DFT results

Q: What does HSE06 give for a Cd atom occupying an In lattice site (Cd(In)) (site 1 of 2) in ordered In0.5Ga0.5N (Cc) (1 in 12) (remark: doubtful)?
A: The total spin magnetic moment of the cell is 1 Bohr magnetons.

Q: What does rVV10 give for an As atom occupying a S lattice site (As(S)) (site 5 of 5) in ordered Hf0.5Zr0.5S1.25Se0.75 (P3m1) (1 in 15) (remark: doubtful)?
A: The total spin magnetic moment of the cell is 0.121 Bohr magnetons and the maximum site-projected spin moment is 0.033 Bohr magnetons.

Q: What does GAM give for Be substituting for Ni in wolframite-type NiMoO4 (P2/c) (1 in 4) (remark: not the ground state)?
A: The total spin magnetic moment of the cell is 6 Bohr magnetons and the maximum site-projected spin moment is 1.525 Bohr magnetons.

Q: What does r2SCAN give for an As atom occupying an O lattice site (As(O)) (5-fold site) in barium aluminum oxide (BaAl2O4) (P6_322) (1 in 24)?
A: The total spin magnetic moment of the cell is 1 Bohr magnetons and the maximum site-projected spin moment is 0.389 Bohr magnetons.

Task: estimate the r2SCAN result for a neutral Ba vacancy (V(Ba)) in barium chromium sulfide (Ba3Cr2S6) (R-3c) (44-atom cell) (remark: not the ground state).
Answer: total spin magnetic moment of the cell 22 Bohr magnetons and maximum site-projected spin moment 2.904 Bohr magnetons

Q: What does PBEsol give for N substituting for S (next to 2 Mo and 1 W) in a sheet of WMoS2Se2 (1 in 12)?
A: The total spin magnetic moment of the cell is 1 Bohr magnetons and the maximum site-projected spin moment is 0.213 Bohr magnetons.

Task: estimate the PBEsol result for an Au atom occupying a Mg lattice site (Au(Mg)) in layered hexagonal MgMoN2 (1 in 8) (remark: doubtful).
Answer: total spin magnetic moment of the cell 0.390 Bohr magnetons and maximum site-projected spin moment 0.119 Bohr magnetons

Q: What does LDA give for Pb substituting for Al in Ca4Al6O13 (I-43m) (1 in 12)?
A: The total spin magnetic moment of the cell is 0.999 Bohr magnetons and the maximum site-projected spin moment is 0.178 Bohr magnetons.

Q: What does LDA give for a neutral Na vacancy (V(Na)) in NaZnSO4F (C2/c) (32-atom cell)?
A: The total spin magnetic moment of the cell is 0.995 Bohr magnetons and the maximum site-projected spin moment is 0.078 Bohr magnetons.

Q: What does PBEsol+SOC give for a Te atom occupying a Mg lattice site (Te(Mg)) in geikielite (MgTiO3) (1 in 8)?
A: The total spin magnetic moment of the cell is 1.987 Bohr magnetons, the maximum site-projected spin moment is 0.340 Bohr magnetons and the largest absolute orbital contribution to an atom's magnetic moment is 0.014 Bohr magnetons.

Task: estimate the optB86b-vdW result for a Pt atom occupying a Ga lattice site (Pt(Ga)) in wolframite-type GaTaO4 (P2/c) (25% Pt).
Answer: total spin magnetic moment of the cell 0.969 Bohr magnetons and maximum site-projected spin moment 0.521 Bohr magnetons

Task: estimate the r2SCAN result for a neutral Rb vacancy in CsRbS2 (Imm2) (32-atom cell).
Answer: total spin magnetic moment of the cell 0.994 Bohr magnetons and maximum site-projected spin moment 0.072 Bohr magnetons

Task: estimate the r²SCAN+D4 result for a neutral Na vacancy (V(Na)) in CsNa2H2F (Immm) (30-atom cell).
Answer: total spin magnetic moment of the cell 0.993 Bohr magnetons and maximum site-projected spin moment 0.126 Bohr magnetons

Q: What does r2SCAN give for an As atom occupying a Se lattice site (As(Se)) in magnesium indium selenide (MgIn2Se4) (P-42m) (1 in 16)?
A: The total spin magnetic moment of the cell is 1 Bohr magnetons and the maximum site-projected spin moment is 0.493 Bohr magnetons.

Task: estimate the TASK result for a Nb atom occupying a vanadium lattice site (Nb(V)) (site 3 of 3) in barium vanadium oxide (Ba2V3O9) (P2_1) (1 in 6).
Answer: total spin magnetic moment of the cell 2 Bohr magnetons and maximum site-projected spin moment 1.894 Bohr magnetons

Task: estimate the HSE06 result for a Hf atom occupying a Ca lattice site (Hf(Ca)) (10-fold site) in Ca3SiO (Imma) (1 in 18) (remark: doubtful).
Answer: total spin magnetic moment of the cell 0.250 Bohr magnetons and maximum site-projected spin moment 0.115 Bohr magnetons

Task: estimate the PBEsol+U result for a Ca atom occupying an In lattice site (Ca(In)) in delafossite CuInO2 (R-3m) (1 in 7) (remark: doubtful: a missing or small moment may come from starting with too little spin, or none).
Answer: total spin magnetic moment of the cell 0.000 Bohr magnetons and maximum site-projected spin moment 0.000 Bohr magnetons

Q: What does vdW-DF2 give for an As atom occupying a Se lattice site (As(Se)) in CdAl4P4Se (R3m) (1 in 4) (remark: doubtful: the moment doesn't fit the electron count, so bands are partly filled on this k-mesh)?
A: The total spin magnetic moment of the cell is 0.555 Bohr magnetons and the maximum site-projected spin moment is 0.143 Bohr magnetons.

Task: estimate the r2SCAN result for S substituting for O (site 5 of 5) in H2CuSeO5 (P-1) (1 in 20).
Answer: total spin magnetic moment of the cell 4 Bohr magnetons and maximum site-projected spin moment 0.744 Bohr magnetons

Task: estimate the r2SCAN result for a Bi atom occupying a Sn lattice site (Bi(Sn)) in ordered Sn0.5Ge0.5N (Ima2) (1 in 8) (remark: doubtful).
Answer: total spin magnetic moment of the cell 0.408 Bohr magnetons and maximum site-projected spin moment 0.028 Bohr magnetons

Q: What does PBEsol+D3(BJ) give for a Bi atom occupying a Cd lattice site (Bi(Cd)) in CdSiP2 chalcopyrite (1 in 10) (remark: doubtful: the moment doesn't fit the electron count, so bands are partly filled on this k-mesh)?
A: The total spin magnetic moment of the cell is 0.866 Bohr magnetons and the maximum site-projected spin moment is 0.202 Bohr magnetons.

Task: estimate the r²SCAN+rVV10 result for a C atom occupying an O lattice site (C(O)) in calcium iridium oxide (Ca4IrO6) (R-3c) (1 in 24).
Answer: total spin magnetic moment of the cell 2 Bohr magnetons and maximum site-projected spin moment 0.464 Bohr magnetons

Q: What does PBEsol give for Ir substituting for Si in beta-Si3N4 (P63/m) (1 in 18)?
A: The total spin magnetic moment of the cell is 1 Bohr magnetons and the maximum site-projected spin moment is 0.353 Bohr magnetons.

Task: estimate the r²SCAN+rVV10 result for a neutral Sr vacancy (V(Sr)) (site 2 of 2) in strontium aluminum molybdenum oxide (Sr3Al2MoO9) (P-3m1) (45-atom cell).
Answer: total spin magnetic moment of the cell 2 Bohr magnetons and maximum site-projected spin moment 0.326 Bohr magnetons